Computed values

Task: estimate the DFT-LDA result for MnTiW2 (No. 129).
Answer: electronic DOS in a window of about ±0.2 eV centered on the Fermi energy 0.597 states/eV per atom

Q: What does EAM (force field) give for Ni6Ta7 (No. 166)?
A: The C44 is 21.84 GPa, the VRH Poisson's ratio is 0.375, the v_L (polycrystal) is 3.747 km s⁻¹, the S-wave velocity of the polycrystalline material is 1.676 km s⁻¹ and the Debye characteristic temperature from elastic data is 232.2 K.

Q: What does GGA-PBEsol give for AlCoSc2 (No. 123)?
A: The C12 is 62.70 GPa, the C13 is 79.74 GPa, the C33 is 102.7 GPa, the C44 is 68.68 GPa, the largest atomic spin magnetic moment is 0.730 μ_B and the magnetocrystalline anisotropy energy (positive for an easy axis) is 0.003 meV per atom.

Q: What does GGA-PBEsol give for MgNa2SnTe4 (No. 82) (remark: doubtful)?
A: The c-axis length is 10.44 Å.

Q: What does vdW-DF3-opt2 give for Ag5Pd5Sn2 (No. 47) (Pmmm order with 67% unlike pairs) (remark: doubtful: it includes the strain energy of another functional's geometry)?
A: The formation enthalpy is -0.21 eV atom⁻¹.

Q: What does HSE06+D3 give for C2H6Hg (P21/c) (+1.12% shear strain between [001] and [010])?
A: The mean nearest-neighbour distance is 1.204 Å, the d_min(Hg–first shell) is 2.105 Å and the longest Hg bond length in the first coordination shell is 2.106 Å.

Q: What does HSE give for Ag4InSbSn2 (No. 25)?
A: The average volume per atom is 22.2 Å^3/atom.

Q: What does HSE give for CSn4 (No. 141)?
A: The formation enthalpy is 0.71 eV atom⁻¹.

Task: estimate the rev-vdW-DF2 result for HfS2Se4Ta2 (No. 156) (at 1 GPa).
Answer: electronic DOS in a window of about ±0.2 eV centered on the Fermi energy 0.612 states/eV per atom

Q: What does rev-vdW-DF2 give for S4Se2TaV2 (No. 156)?
A: The total magnetic moment per atom is 0.17 Bohr magnetons per atom.

Task: estimate the BEEF-vdW result for rocksalt TeZn (No. 225).
Answer: electronic DOS in a window of about ±0.2 eV centered on the Fermi energy 0.572 states/eV per atom, average band velocity magnitude at E_F 5.805 10⁵ m/s, Hill shear modulus 17.79 GPa, Hill Young's modulus E_H 47.35 GPa, C11 75.93 GPa and C12 31.93 GPa
In the lab, TeZn (F-43m) shows a shear modulus of 23.5 GPa and a Young's modulus of 61.1 GPa.

Task: estimate the LAK result for Ag3RhSc4 (No. 123) (remark: doubtful: it includes the strain energy of another functional's geometry).
Answer: formation enthalpy -0.33 eV atom⁻¹